Simulation summary

bare Mo(110), reaction RuCpEt(CO)2 → Ru(C5H5)Et(CO)* + CO* (RuCpEt(CO)2 = dicarbonyl(cyclopentadienyl)(ethyl)ruthenium), 1.12 nm² cell, gas at 10 Pa by transition-state theory on optB88-vdW//r2SCAN+rVV10 (remark: r2SCAN+rVV10 missed its lab check on sticking probabilities) -> log10 of the net rate per site in s⁻¹, ignoring competing reactions (150 °C) 4.0, log10 of the net rate per site in s⁻¹, ignoring competing reactions (250 °C) 3.5, log10 of the net rate per site in s⁻¹, ignoring competing reactions (350 °C) 3.1, log10 of the net rate per site in s⁻¹, ignoring competing reactions (450 °C) 2.7
single As dopant replacing a host atom 3.0 Å under the Ru(10-10) surface by rev-vdW-DF2 (remark: this method missed its lab check on pure metals) -> substitution energy (As taken from gaseous AsH3 minus 3/2 H2, Ru returned to solid Ru) 0.31 eV, segregation energy (from the like site 4.6 Å deep, negative if this site is favored) 0.22 eV